We ran rev-vdW-DF2 on one aluminum atom replacing a host atom in the outermost atomic plane of the stepped (321) face of molybdenum and found that its z(Al) − z(top atoms of clean surface) is 0.13 angstrom, its distance of Al from the ideal lattice position is 0.14 angstrom, its Al–Mo nearest-neighbour distance is 2.71 angstrom, its net Bader charge of Al is 0.51 e and its maximal displacement magnitude among host atoms is 0.08 angstrom.

We ran LAK on r2SCAN geometries on an In atom (bonded to 6 O; 3.74 Å from the defect) at an O vacancy (charge +2; the missing O was bonded to 4 In; nearest metals In at 2.1 Å, In at 2.4 Å, In at 2.5 Å, In at 2.6 Å and Zn at 3.7 Å) in amorphous In-Ga-Zn oxide (In:Ga:Zn = 5:1:3) (remark: such values missed their lab check, which had only other elements; a learned potential made the glass) and found that its C_Q(¹¹⁵In) is -72 MHz.

When Pt(MeCp)Me3 adsorbed on Si(100)-(2×1), with one OH and one H on each dimer, and every OH on the same side of the row (not dissociated, surface concentration 0.85E14 cm-2) is calculated with RPBE-D3//r2SCAN+rVV10 (remark: not checked against measurements), the energy of adsorption, negative when adsorption is favorable is -0.62 eV.

We ran LAK on r2SCAN geometries on an O atom (neighbours Zn at 2.07 Å (which has 5 O), In at 2.10 Å (4 O), In at 2.21 Å (5 O), In at 2.22 Å (5 O); 3.75 Å from the defect) at interstitial H (charge -1; as H on metal; nearest metals In at 1.9 Å, In at 1.9 Å, Zn at 2.8 Å, Zn at 2.9 Å and In at 3.1 Å) in amorphous indium-zinc oxide (5:1 In:Zn) (remark: such values missed their lab check; a learned potential made the glass; usually not the lowest form at this charge; includes a lasting rearrangement of the glass) and found that its nuclear quadrupole coupling constant C_Q of ¹⁷O is 1.89 MHz and its quadrupolar asymmetry parameter η_Q is 0.20.

When an O atom (bonded to 1 In and 2 Ga; 3.89 Å from the defect) at an O vacancy holding one H (charge -1; as H on metal; the missing O was bonded to 2 In and 1 Ga; nearest metals In at 2.0 Å, In at 2.0 Å, In at 3.4 Å, In at 3.4 Å and In at 3.5 Å) in amorphous indium-gallium oxide (3:1 In:Ga) is calculated with r2SCAN (remark: not checked against measurements; a learned potential made the glass; metals trap two of the electrons, and in HSE06 such forms are almost never as stable as charge +1; without the cell's charged background, about 0.2 eV higher per unit of positive charge; with the core hole its sign may differ), the O 1s XPS binding energy shift (initial-state approximation) referenced to the mean of all O sites in the defect-free film is -0.53 eV and the initial-state chemical shift of the O 1s XPS binding energy from the same atom's defect-free value is -0.25 eV.

We ran ωB97M-V//r2SCAN+rVV10 on the reaction Y* + 3 F* + 2 H(Me2amd)(g) → Y vacancy + YF(Me2amd)2(g) + 2 HF(g) (Me2amd = N,N'-dimethylacetamidinate) at a top Y atom (originally bonded to 8 F) on YF3(010) (1.66 nm² cell) (remark: r2SCAN+rVV10 missed its lab check on which materials etch) and found that its energy of the overall reaction per atom removed is 7.04 eV.

We ran r2SCAN on an O atom (bonded to 1 In and 2 Ga; 3.32 Å from the defect) at an O vacancy holding two H (charge +2; as one H on metal and a hydroxyl; the missing O was bonded to 2 In and 1 Zn; nearest metals In at 2.0 Å, In at 2.3 Å, Zn at 2.7 Å, Ga at 3.4 Å and Ga at 3.6 Å) in InGaZnO₄ in the amorphous state (remark: not checked against measurements; a learned potential made the glass; the structure isn't a minimum in HSE06; without the cell's charged background, about 0.2 eV higher per unit of positive charge; with the core hole its sign may differ) and found that its O 1s XPS binding energy shift (initial-state approximation) referenced to the mean of all O sites in the defect-free film is 0.09 eV and its initial-state chemical shift of the O 1s XPS binding energy from the same atom's defect-free value is -0.04 eV.

When gaseous SnCl3(OMe) (name: trichloro(methoxo)tin) is calculated with ωB97M-V without VV10//ωB97X-D3(BJ) (remark: not checked against measurements), the mean static electronic polarisability is 14.1 Å^3.

When substitutional Cl at the O site in a-InGaZnO with In:Ga:Zn = 1:2:1 (at an O site with original bond lengths of 1.93, 1.94 and 2.01 Å (Zn–O) and 2.02 Å (Ga–O)) is calculated with r2SCAN (remark: a learned potential made the glass; not checked against measurements; one site in one model; in a larger cell the conduction band may take its electrons), the transition level (+1/−1) below E_c is -1.28 eV.

We ran r2SCAN+rVV10//rev-vdW-DF2 on Hacac adsorbed on Co/Si-terminated CoSi(100) (Hacac: acetylacetone (enol)) (remark: the same calculation in rev-vdW-DF2 missed its lab check; the slab's lower magnetic state isn't used) and found that its E_ad (negative = bound) is -1.86 eV and its formation energy E_f with respect to gaseous CH₄, H₂O and H₂ is 4.16 eV.

We ran r2SCAN + defect scattering theory on a Luᵢ center in cubic Al₂Lu [#227] (with one Al atom displaced off-site) (remark: not checked against measurements; less reliable, as a host atom has left its site) and found that its dilute-limit defect resistivity per at.% is 51.7 μΩ cm per at.%.

When the (201) surface of monoclinic CuAl [#12] (outer planes as cut: AlCu/Al/Cu2/Cu at depths of 0.0/0.1/0.7/0.8 Å, axes: 12.1 × 4.1 × 6.9 Å) is calculated with optB88-vdW//rev-vdW-DF2 (remark: not checked against measurements), the work function is 4.50 eV.

We ran transition-state theory on HSE06-D3(BJ)//r2SCAN+rVV10 on the reaction O-H* + Ru(cymene)(chd) → O-Ru(cymene)(chd·H)* (Ru(cymene)(chd) = (1,3-cyclohexadiene)(p-cymene)ruthenium) at a full inhibitor layer of acetic acid (bound by AcOH + OH* → C2H3O2* + H2O; 0.7 per nm²) on methylated amorphous SiO2 (a model of SiOCH), with 2.8 Si-CH3 and 1.4 OH per nm² (1.45 nm² cell, gas at 10 Pa) (remark: not checked against measurements; from a constrained structure, not a true saddle; one patch of a glass that a learned potential made; the slab may have a lower form; with estimated vibrations) and found that its Arrhenius activation energy for reaction from the adsorbed state (250 °C) is 2.10 eV, its log10 of the forward rate constant from the adsorbed state (s⁻¹) at 250 °C is -8.4, its log10 k_r (reverse reaction, k_r in s⁻¹) at 250 °C is -0.1 and its log₁₀ of the forward reaction rate per surface site (s⁻¹) at 250 °C, back reaction ignored is -15.8.

When the gas-phase reaction YCl3(CO) → YCl3 + CO is calculated with a collision-limit estimate on ωB97M-V//PBE0-D3(BJ) (remark: not checked against measurements), the log10 of the upper limit to the high-pressure-limit rate constant (s⁻¹) at 200 °C is 10.5, the log10 of the upper limit to the high-pressure-limit rate constant (s⁻¹) at 300 °C is 11.6 and the log10 of the upper limit to the high-pressure-limit rate constant (s⁻¹) at 400 °C is 12.3.

When an O atom (bonded to 2 In and 1 Ga; 3.60 Å from the defect) at an O vacancy holding one H (charge -1; as H on metal; the missing O was bonded to 1 In, 1 Ga and 2 Zn; nearest metals Zn at 1.6 Å, In at 2.0 Å, In at 2.2 Å, Zn at 2.3 Å and Ga at 3.0 Å) in amorphous In-Ga-Zn oxide (In:Ga:Zn = 4:2:3) is calculated with r2SCAN (remark: such values missed their lab check; a learned potential made the glass; it may ionize in a larger cell; metals trap two of the electrons, and in HSE06 such forms are almost never as stable as charge +1; the sign means little, as η is near 1), the nuclear quadrupole coupling constant C_Q of ¹⁷O is -5.14 MHz and the quadrupolar asymmetry parameter η_Q is 0.97.

When the gas-phase ion-pair formation e⁻ + tBuNHNH2 → (CH3)3CNNH2⁺ + H⁻ + e⁻ (parent molecule: tert-butylhydrazine) is calculated with r2SCAN-D4//ωB97X-D3(BJ) (remark: not checked against measurements), the thermodynamic threshold energy at 0 K is 9.08 eV.